crystal & symmetry & method & result \\
\hline
triclinic LiMo$_{3}$O$_{4}$(PO$_{4}$)$_{3}$ & P$\bar{1}$, #2 & r2SCAN+U & Curie Weiss temperature -16 K \\
orthorhombic ScHf$_{3}$Ni$_{2}$ & Pmc2$_{1}$, #26 & r2SCAN & mean interband ε2 from 800 to 2500 nm 33 \\
trigonal FeInIrO$_{6}$ & P$\bar{3}$1c, #163 & r2SCAN+U & bulk modulus 178 GPa \\
trigonal SrZnVF$_{6}$ & P312, #149 & r2SCAN+U & formation energy -3.26 eV per atom \\